Calculated properties

- GaN(0001) with 0.75 ML OH and 0.25 ML H2O on the top-layer Ga atoms, band of the O-H stretch of weakly hydrogen-bonded OH bonded to Ga (the higher in wavenumber of 2 such; one mode per cell), cell covering 1.0 square nanometres: rev-vdW-DF2 (remark: not checked against measurements; the slab has an unscreened polarization field) IR band intensity per simulation cell (electric field along the surface normal) 5.2 km/mol
- amorphous In-Ga oxide (In:Ga = 1:5), Ga atom (bonded to 4 O; 3.10 Å from the defect) at an O vacancy with one H 3.2 Å away (charge -1; as H on metal; the missing O was bonded to 3 Ga; the metals nearest to the vacant site are Ga at 1.6 Å, In at 1.8 Å, Ga at 2.1 Å, Ga at 3.1 Å and Ga at 3.4 Å): r²SCAN (remark: not checked against measurements; a learned potential made the glass; metals trap two of the electrons, and in HSE06 such forms are almost never as stable as charge +1; without the cell's charged background, about 0.2 eV higher per unit of positive charge; with the core hole its sign may differ) Ga 1s XPS binding energy shift (initial-state approximation) referenced to the mean of all Ga sites in the defect-free film 0.00 eV, initial-state gallium 1s core-electron binding energy minus that of the same atom without the defect -0.58 eV
- 4H-SiC [P63mc, #186], defect pair of an As-for-Si substitution and a Sc-for-Si substitution, 4H polytype, charge +1, spin 1/2, on the hexagonal site of Si and the quasi-cubic site of Si, about Cs symmetry, nucleus: C with 4 Si at 1.87 to 1.90 Å, 2.79 Å from the atom with the most spin, mean of 2 alike: HSE ¹³C hyperfine tensor eigenvalue with the smallest absolute value 9.32 MHz, ¹³C hyperfine tensor eigenvalue with the second-largest absolute value 9.48 MHz, largest-magnitude principal component of the carbon-13 HFC tensor 32.0 MHz, core-polarization contribution to the ¹³C isotropic hyperfine coupling constant -8.03 MHz
- the aqueous cleavage of the Si-O bond of SiF3-OSiH3 (a cluster model of SiO2) by HF, 6 further explicit waters, etchant at 1 mol/L, associative path: PBE0-D3(BJ)/SMD//B3LYP-D4 (remark: this method missed its lab check; the change with temperature is unreliable; rough, as its top isn't a saddle) log10 k (Eyring, per bond, k in s⁻¹, 80 °C, 1 M etchant) 6.2
- initially clean ZrN(100) with 1.2 nm⁻² of N replaced, each by 3 F, removal of one surface atom as NF3(g), simulation cell with a 0.84 nm² cross-section parallel to the surface: RPBE//r2SCAN+rVV10 (remark: not checked against measurements; an upper bound) energy required for removal at the least strongly held site found, any ligands being taken from the surface 15.32 eV
- bare monoclinic-phase HfO2 (001) substrate, Si atom (bonded to 4 H, and to O and Hf of the surface) of intact adsorbed SiH4, areal coverage of 0.95 per square nanometer: r2SCAN ΔSCF on r2SCAN+rVV10 geometries (remark: its lab check passed, but had no case like this; the surface is metastable, as it has a lower form; at best metastable, as a reacted form is lower; a bond of the surface opens) Si 2p3/2 binding energy (referenced to the vacuum level of the adsorbate-free surface, calibrated to one measured line) 107.28 eV
- amorphous In-Ga mixed oxide with a molar In-to-Ga ratio of 2:1, O atom (of a hydroxyl; neighbours In at 2.18 Å (which has 6 O), Ga at 2.24 Å (6 O), In at 2.25 Å (6 O); H at 0.979 Å; 0.98 Å from the defect) at interstitial H (charge +1; as a hydroxyl; nearest metals Ga at 2.6 Å, In at 2.7 Å, In at 2.8 Å, In at 2.8 Å and Ga at 3.1 Å), convolved with a 1 eV broadening function, energies calibrated on the observed peak of ZnO: LAK with a full core hole on r2SCAN geometries (remark: not checked against measurements; a learned potential made the glass) O K-edge peak absorption cross section (single peak) 1.46 Mb
- beta-Ga2O3 [C2/m], Mg on Ga's site next to Sn on Ga's site, charge +1, spin 1/2, on the Ga site with 6 O at a mean 2.00 Å and the Ga site with 6 O at a mean 2.00 Å, about C1 symmetry, nucleus: Ga with 4 O at 1.81 to 1.92 Å, 1.92 Å from the atom with the most spin: PBEsol on HSE06 geometries CQ(⁶⁹Ga) 25.5 MHz, Voronoi atomic spin population ρ -0.003 electrons
- amorphous Ga-Zn oxide (Ga:Zn = 5:1), Ga atom (bonded to 4 O; to 5 O without the defect; 3.86 Å from the defect) at interstitial H (charge -1; as a hydroxyl; nearest metals Ga at 2.4 Å, Ga at 2.5 Å, Ga at 2.8 Å, Ga at 3.0 Å and Ga at 3.2 Å): LAK on r2SCAN geometries (remark: such values missed their lab check; a learned potential made the glass; metals trap two of the electrons; includes a lasting rearrangement of the glass) ⁷¹Ga QCC (C_Q) 37.8 MHz
- bare Ir(111), Cl atom (bonded to 3 Ir of the surface) of the adsorbed product of the step WCl5 → WCl4* + Cl*, coverage 0.98 per nm²: PBEsol ΔSCF on r2SCAN+rVV10 geometries (remark: its lab check passed, but had no case like this; the product may have lower forms) EB(Cl 2p3/2) (EF = 0, calibrated to one experimental line) 198.80 eV
- amorphous In-Zn mixed oxide with a molar In-to-Zn ratio of 1:3, O atom (bonded to 1 In and 2 Zn; 2.59 Å from the defect) at interstitial H (charge -1; as H on metal; nearest metals Zn at 1.7 Å, In at 1.9 Å, Zn at 2.2 Å, In at 2.5 Å and Zn at 2.9 Å): HSE06 on r2SCAN geometries (remark: such values missed their lab check; a learned potential made the glass; usually not the lowest form at this charge) ¹⁷O QCC (C_Q) 2.36 MHz
- MFM capacitor at 0 V (ferroelectric: Pca21 Hf0.5Zr0.5O2 (111), both electrodes: Pt (111)), 6 cation planes thick, ordered alloy, fcc Pt strained to fit the film, abrupt single-domain model, polarization counted from cubic fluorite, with 1/2 O removed for each outermost cation at its top interface, polarized away from the top interface: LDA on r2SCAN+rVV10 geometries (remark: not checked against measurements; an electrode reconstructed in the reference capacitor) top-interface CBO shift from the stoichiometric-interface value -0.27 eV
- normal Si–Si bond carrying an added O atom close to the Si(001)/SiO2 interface, 0.2 angstroms inside the SiO2 (amorphous) from interface 2: HSE (remark: one site in one model; not checked against measurements) passivation reaction energy referenced to molecular O2 (EF at Si mid-gap, negative = exothermic) -4.05 eV, H2O-based passivation reaction energy with H2 by-product (negative if exothermic), Fermi energy at mid-gap of silicon -1.43 eV
- amorphous Ga-Zn mixed oxide with a molar Ga-to-Zn ratio of 1:2, Zn atom (with a share of the trapped electrons; neighbours O at 1.98, 2.12 and 2.34 Å; nearest metal Zn at 2.40 Å; 3.78 Å from the defect) at interstitial H (charge -1; as a hydroxyl; nearest metals Ga at 2.4 Å, Ga at 2.5 Å, Zn at 2.8 Å, Ga at 2.8 Å and Zn at 3.3 Å): r²SCAN (remark: a learned potential made the glass; it may ionize in a larger cell; metals trap two of the electrons, and in HSE06 such forms are almost never as stable as charge +1; includes a lasting rearrangement of the glass) defect-induced increase in the s-electron population of the atom's sphere 0.14
- OH-terminated α-cristobalite SiO2(101) bearing 4.9 single Si–OH groups per square nanometer, C atom (in C4H12NO3Si; bonded to 3 H and C; C-C 1.51 Å) of the adsorbed product of the step O-SiH2(NEt2)* + O3 → O-SiH2(NEtCHMe-OOOH)* (earlier: SiH2(NEt2)2 binds at O-H and loses NEt2 as HNEt2), areal coverage of 0.61 per square nanometer: r2SCAN ΔSCF on r2SCAN+rVV10 geometries (remark: its lab check passed, but had no case like this; the product may have lower forms) C 1s binding energy (referenced to the vacuum level of the adsorbate-free surface, calibrated to one measured line) 290.83 eV
- F absorbed interstitially just under the Si-terminated Mo3Si(110) surface, adsorbate density 4.4 F nm⁻² (3/cell), lowest-energy position of the weakest-bound atom for depths from 2.15 to 4.3 Å, remaining adsorbates on the surface: rev-vdW-DF2 F vib. freq. (fixed host, min. of 3 modes) 326 cm^-1, F local vibrational mode (LVM) frequency, middle of three, host frozen 372 cm^-1, F vibrational frequency (highest of three modes, frozen lattice) 490 cm^-1
- amorphous phase of In-Ga-Zn-O with 3:2:1 cation stoichiometry, O atom (bonded to 1 In, 1 Ga and 1 Zn; 3.24 Å from the defect) at an O vacancy holding one H (charge +1; as H on metal; the missing O was bonded to 1 In, 2 Ga and 1 Zn; nearest metals Ga at 1.8 Å, In at 2.0 Å, Ga at 2.6 Å, Zn at 3.1 Å and Ga at 3.2 Å): LAK on r2SCAN geometries (remark: such values missed their lab check; a learned potential made the glass; the sign means little, as η is near 1) ¹⁷O QCC (C_Q) 4.14 MHz
- monoclinic ZrO2, defect pair of a Ga-for-Zr substitution and F in an interstitial position, charge -1, spin 1/2, about C1 symmetry, nucleus: O with 1 O at 2.07 Å and 3 Zr at 2.22 to 2.27 Å, part of the defect and with the most spin: HSE (remark: this charge is never the stable one) p contribution to the site's PAW-sphere spin magnetisation 0.533 electrons
- (100)-oriented anatase TiO2/GeO2 superlattice, 2 and 1 cation planes in turn, stress-free, space group Imma: r2SCAN+rVV10 (remark: not checked against measurements) calculated bandgap energy 2.86 eV
- gas-phase abstraction Ru(acac)2(CO)2 + CH3 → Ru(CH3C(O)CHC(CH2)O)(acac)(CO)2 + CH4, acac: acetylacetonate: transition-state theory with Eckart tunneling on PW6B95-D3(BJ)//ωB97X-D3(BJ) (remark: not checked against measurements) log10 k at 100 °C (high-pressure limit, k in cm³ molecule⁻¹ s⁻¹) -16.7, log10 k at 200 °C (high-pressure limit, k in cm³ molecule⁻¹ s⁻¹) -16.1, log10 k at 300 °C (high-pressure limit, k in cm³ molecule⁻¹ s⁻¹) -15.7, log10 k at 400 °C (high-pressure limit, k in cm³ molecule⁻¹ s⁻¹) -15.3
- P42/nmc tetragonal HfO2, Gd on 6.25% of cation sites, compensating O vacancies on 1.56% of O sites, in-plane lattice fixed to the polar phase's (001) plane at -3% biaxial strain, most stable orientation of this phase, one Hf30Gd2O63 special quasirandom structure: r2SCAN+rVV10 (remark: this method missed its lab check) ΔE relative to the polar Pca2_1 film 15.1 meV per formula unit
- Ni2Al3 [P-3m1, #164], I in an interstitial position, energetically most favorable site, I dislodges Al and takes its place, 6 Ni and 6 Al around I, host Al moved off regular sites: r²SCAN shortest I-Ni interatomic distance 2.49 angstrom, shortest I-Al interatomic distance 2.96 angstrom, I–vacancy distance (vacancy on the nearest ideal Al site) 0.03 angstrom
- otherwise clean (110)-oriented InAs surface, reaction CH3* → CH3(g) (desorption of a radical) at a surface In atom, nothing adsorbed on one neighboring As, simulation cell of 1.57 nm²: HSE06-D3(BJ)//r2SCAN+rVV10 (remark: not checked against measurements) desorption energy (E_des) 1.13 eV
- Si-I, defect pair of a Bi substitutional and a Te substitutional, charge 0, spin 1/2, about C3v symmetry, nucleus: Si with 4 Si at 2.36 Å, 4.48 Å from the atom with the most spin, mean of 3 alike, the lower in isotropic coupling's size of 2 such: HSE (remark: probably depends on the cell's size; the isotropic part lacks core polarization) Si-29 contact hyperfine constant -13.9 MHz, b(²⁹Si) (A∥ = a + 2b) -0.12 MHz